Simulation summary

* baddeleyite-type hafnium oxide, pair made of Ba replacing Hf and S replacing O, charge 0, on the O site with 3 Hf at 2.04 to 2.14 Å, atom: Ba with 6 O at 2.34 to 2.64 Å and 1 S at 2.74 Å, part of the defect: PBEsol ΔSCF on r2SCAN geometries (remark: such values missed their lab check, which had only other elements) Ba 3d core-level shift with respect to Ba_Hf in the -2 charge state 0.99 eV
* Ru(0001), with a full layer of H in fcc hollows, intact adsorbed C2H2, coverage 0.99 per nm²: r2SCAN on r2SCAN+rVV10 geometries (remark: at best metastable, as a reacted form is lower; a bond of the surface opens) post-adsorption work function φ 4.53 eV
* β-Si3N4(0001) with surface densities of 6.0 nm⁻² for NH2 and 6.0 nm⁻² for NH, band of the bend of CH bonded to two C and Ru (mixed with the C-C stretch of CH bonded to two C and Ru; the 3rd highest in wavenumber of 4 such; 2 modes per cell) at the reacting site after the step N-H* + RuCp2 → N-Ru(C5H5)* + CpH, simulation cell of 1.5 nm²: r2SCAN+rVV10 (remark: such values missed their lab check in r2SCAN+rVV10; the product may have lower forms) ω_harm (lowest mode of the band) 992 cm^-1, harmonic wavenumber of the highest mode in the band 1006 cm^-1
* amorphous indium gallium oxide with an atomic In:Ga ratio of 1:5, In atom (bonded to 5 O; to 6 O without the defect; 2.50 Å from the defect) at an O vacancy holding one H (charge +1; as H on metal; the missing O was bonded to 1 In and 2 Ga; nearest metals Ga at 1.6 Å, Ga at 2.0 Å, In at 2.5 Å, Ga at 3.3 Å and Ga at 3.6 Å): HSE06 on r2SCAN geometries (remark: such values missed their lab check, which had only other elements; a learned potential made the glass; the sign means little, as η is near 1) quadrupole coupling constant C_Q of ¹¹⁵In -301 MHz
* cubic nickel monoaluminide [Pm-3m, cubic], complex of substitutional Cu_Ni with off-centre O_Ni, CsCl-type, 108 sites, relaxed pair distance 2.06 Å, unrelaxed site spacing 2.86 Å, sharing 4 host nearest neighbours, 4 Al neighbours around O: r2SCAN relaxation volume difference ΔΩ_rel (pair minus sum of isolated defects) 0.1 Å3, max. displacement of a matrix atom 0.09 Å, partial charge on copper from Bader analysis -1.13 e, shortest Cu-Al interatomic distance 2.39 Å, distance of the copper atom from its nominal lattice position 0.34 Å, partial charge on oxygen from Bader analysis -1.74 e
* 4H-silicon carbide [P63mc, hexagonal], Al replacing C, 4H polytype, charge -1, on the C site with 4 Si at 1.89 Å, atom: Si with 3 C at 1.89 Å and 1 Al at 2.18 Å, 2.2 Å from the defect: HSE06 ΔSCF on r2SCAN geometries (remark: such values missed their lab check; metastable, as the same atoms form a lower defect; the frozen core may make Si's shifts 10 to 20% too large) Si 2p core-level shift relative to the same site in the perfect crystal -1.76 eV, Si 2p binding energy minus its site-averaged value in the defect-free lattice -1.74 eV
* OH-terminated α-cristobalite SiO2(101) bearing 4.9 single Si–OH groups per square nanometer, C atom (in a molecule with no bond to the surface; bonded to 2 C and 2 Co) of intact adsorbed dicobalt hexacarbonyl tert-butylacetylene, θ = 0.61 nm⁻²: r2SCAN+rVV10 minimum bond distance r_min(C–C) 1.34 Å, largest bonded C–C distance 1.50 Å, C-Co bond length (min) 1.97 Å, C-Co bond length (max) 1.98 Å, perpendicular height above the outermost heavy atom of the adsorbate-free substrate 2.7 Å
* Cu(111) surface, no adsorbates or surface termination groups, reaction F* + BF2* → BF3 (ligand's removal by a reducing agent's fragment; following BF3 → BF2* + F*; the grafted B is bonded to two Cu of the surface), surface supercell of 0.88 nm²: rev-vdW-DF2//r2SCAN+rVV10 (remark: not checked against measurements) activation barrier 0.21 eV, activation energy of the reverse reaction starting from the adsorbed products 1.57 eV
* Si(100)-(2×1), with one Cl on each dimer atom, etch step (*Si)GeCl3 + HCl(g) → *SiH + GeCl4(g) (HCl breaking the last Ge-Si back bond; once the site has reacted with 2 Cl2; Ge in place of the reacting Si atom), 1.18 nm² cell: RPBE//r2SCAN+rVV10 (remark: r2SCAN+rVV10 missed its lab check on barriers; includes the strain of a crowded layer) transition-state energy relative to the separated reactants -0.17 eV, E_a,rev (from the adsorbed products) 3.36 eV
* the reaction Al(CH3)3* → Al(CH3)2* + CH3* on Al-terminated RuAl(100) precovered with 2.5 (EtCp) per nm², 1.61 nm² cell: harmonic transition-state theory on optB88-vdW//rev-vdW-DF2 (remark: the same calculation in rev-vdW-DF2 missed its lab check on clean surfaces' barriers; the layer rearranges into a higher form than its reference, and a lower one may exist; an adsorbed state may be short-lived; the barrier may be far too high, as the path may not begin at the reactant's lowest pose; the saddle has no imaginary mode on a rigid slab; the search may have missed a lower arrangement of the layer) log10 of the reverse rate coefficient in s⁻¹ per surface site at 300 °C, for unit coverages of the reacting species 9.1
* polar orthorhombic HfO2 (space group Pca2_1) with 3.12% of the cations replaced by Ba and 6.25% by Nb, mechanically free, single SQS configuration Hf29Nb2BaO64, uniform polarization flip, spacer layers turn polar and polar layers turn into spacers: LDA (remark: not checked against measurements) E_reversed − E_initial (dopants fixed in place) -0.4 meV per formula unit, switched charge density along c divided by two (P_s) 56.9 μC/cm²
* amorphous Ga-Zn oxide (Ga:Zn = 2:1), O atom (bonded to 2 Ga and 1 Zn; 3.19 Å from the defect) at an O vacancy (charge +2; the missing O was bonded to 2 Ga and 2 Zn; nearest metals Ga at 2.1 Å, Ga at 2.3 Å, Zn at 2.4 Å, Zn at 2.7 Å and Ga at 3.6 Å): r2SCAN (remark: not checked against measurements; a learned potential made the glass; without the cell's charged background, about 0.2 eV higher per unit of positive charge; with the core hole its sign may differ) O 1s BE shift (initial state only) vs. mean O BE of the defect-free film 0.21 eV, O 1s binding energy shift in the initial-state approximation, relative to the same atom without the defect 0.18 eV